Calculated properties

CsMg₄P₃ [#123], (001) slab
functional: band alignment (HSE06, as a correction to r2SCAN+rVV10)
CBM energy above the H⁺/H₂ level at pH 7 (HSE06): 3.32 eV
VBM offset below the O₂/H₂O redox level at pH 7 (HSE06): -2.53 eV
HSE06 limiting driving force for water splitting at pH 7 on the most stable surface: -2.53 eV